First-principles data

- SnSi3Ge4 [R3m, #160], neutral Si_{Sn}, 32-atom supercell, referenced to the pure elements: PET-OMat-S (machine-learned potential) formation energy -0.31 eV
- TiNbRu4Al2 [R-3m, #166], neutral Ru_{Ti}, 32-atom supercell, referenced to the pure elements: r2SCAN meta-GGA formation energy 2.70 eV
- InGa3As2Sb2 [P3m1, #156], neutral Sb_{As} (next to 3 Ga and 1 In), +1.6% biaxial (0001) strain, 32-atom supercell, elemental reference states: MACE-MPA-0 (machine-learned potential) formation energy 0.13 eV
- Fe2CoAl [P4/mmm, #123], neutral V_{Fe}, 32-atom supercell, referenced to the pure elements: DFT (PBE) formation energy 1.70 eV
- NaAlSi [Cmme, #67], neutral V_{Na}, -1% biaxial (110) strain, 24-atom supercell, elemental reference states: revTPSS (remark: doubtful: it includes the strain energy of another functional's geometry) formation energy 1.14 eV
- GaB5As6 [Pmm2, #25], neutral Ga_{As} (site 3 of 4), 24-atom supercell, referenced to the pure elements: PET-OMat-S (machine-learned potential) formation energy 1.98 eV
- ZnO [P42/mnm], neutral Zn vacancy, 32-atom cell, Zn-rich: DFT (PBEsol) (remark: doubtful: it includes the strain energy of another functional's geometry) formation energy 5.25 eV
- defect chalcopyrite zinc gallium telluride [I-4, #82], neutral V_{Ga} (site 2 of 2), 35-atom supercell, referenced to the pure elements: PET-OMat-S (machine-learned potential) formation energy 2.06 eV
- Al3As2Sb [Imm2], neutral As-on-Al antisite (next to 2 As and 2 Sb), 30-atom cell, from the pure elements: DFT (PBEsol) formation energy 1.74 eV
- Al2PAs [P-4m2, #115], neutral V_{Al}, 32-atom supercell, referenced to the pure elements: PBE+D3(BJ) (remark: doubtful: it includes the strain energy of another functional's geometry) formation energy 4.73 eV
- tungsten phosphide [P-6m2, #187], neutral W_{i}, supercell of 36 atoms, under tungsten-rich conditions: DFT (PBEsol) formation energy 8.66 eV
- NaPSe2 [C2/m, #12], neutral V_{Se} (5-fold site), 32-atom supercell, referenced to the pure elements: RPBE (remark: doubtful: it includes the strain energy of another functional's geometry) formation energy 1.40 eV
- W3S5Se, neutral W vacancy (next to 4 S and 2 Se) in a sheet, 27-atom cell, from the pure elements: DFT (PBEsol) formation energy 6.63 eV
- Mg3ZnO4 [Cmmm, #65], neutral V_{Mg} (site 1 of 2), 32-atom supercell, referenced to the pure elements: SevenNet-l3i5 (machine-learned potential) formation energy 7.11 eV
- MoReS2Se2 [P1, #1], neutral V_{Se} (site 4 of 4), 24-atom supercell, referenced to the pure elements: PET-MAD-S 1.6 (machine-learned potential) (remark: doubtful: it includes the strain energy of another functional's geometry) formation energy 1.31 eV
- RbLaS2 [R-3m], neutral La vacancy, 28-atom cell, from the pure elements: BLYP (remark: doubtful: it includes the strain energy of another functional's geometry) formation energy 9.74 eV
- tetragonal BTO, neutral V_{O} (2-fold site), 40-atom supercell, referenced to the pure elements: DFT (PBE) formation energy 5.17 eV
- Li6ZnO4 [P42/nmc, #137], neutral Zn_{Li} (site 2 of 2), 44-atom supercell, referenced to the pure elements: MACE-MPA-0 (machine-learned potential) formation energy 1.67 eV
- W3Ge2Si4 [Fmm2, #42], neutral V_{Si} (next to 5 Si and 5 W), 27-atom supercell, referenced to the pure elements: MACE-MPA-0 (machine-learned potential) formation energy 1.97 eV
- SnSi3O8 [Cmmm, #65], neutral V_{Si} (site 1 of 2), 24-atom supercell, referenced to the pure elements: DFT-LDA formation energy 14.12 eV
- TiTaNb2N4 [P3m1, #156], neutral V_{Ti}, +1.5% biaxial (0001) strain, 32-atom supercell, elemental reference states: r2SCAN meta-GGA formation energy 2.92 eV
- LaCeO3 [P3m1, #156], neutral V_{La}, 30-atom supercell, referenced to the pure elements: MACE-MPA-0+D3(BJ) (machine-learned potential) formation energy 3.79 eV
- PbSiC2 [P-4m2], neutral Pb-on-Si antisite, 32-atom cell, from the pure elements: DFT (PBE) formation energy 3.04 eV
- NaAlSi2O6 jadeite, neutral V_{Al}, 40-atom supercell, referenced to the pure elements: PET-OMat-S+D3(BJ) (machine-learned potential) formation energy 13.26 eV
- Ta3Sb [Pm-3n, #223], neutral H_{i}, supercell of 32 atoms, under antimony-rich conditions: DFT (PBE) formation energy -0.08 eV
- HgZnS2 [P3m1], neutral Hg-on-Zn antisite, 36-atom cell, from the pure elements: PET-OMAD-S (machine-learned potential) formation energy 1.17 eV
- W4S3Se5 [P3m1, #156], neutral V_{W} (site 2 of 4), 36-atom supercell, referenced to the pure elements: vdW-DF-cx (remark: doubtful: it includes the strain energy of another functional's geometry) formation energy 5.06 eV
- Ga2AlN3 [Cmc21, #36], neutral V_{N} (site 3 of 3), 24-atom supercell, referenced to the pure elements: WC (remark: doubtful: it includes the strain energy of another functional's geometry) formation energy 4.44 eV
- HfWTi2O8 [Cmm2, #35], neutral Hf_{Ti} (site 1 of 2), 24-atom supercell, referenced to the pure elements: optB88-vdW (remark: doubtful: it includes the strain energy of another functional's geometry) formation energy -0.36 eV
- HfZrN [Pmn21, #31], neutral Hf_{Zr}, 24-atom supercell, referenced to the pure elements: DFT (PBEsol) formation energy 0.07 eV
- Ag2PdO2 [Immm, #71], neutral V_{Pd}, 35-atom supercell, referenced to the pure elements: r2SCAN meta-GGA formation energy 1.74 eV
- Ti2AlN [P63/mmc, #194], neutral V_{Al}, 32-atom supercell, referenced to the pure elements: MACE-MPA-0 (machine-learned potential) formation energy 2.59 eV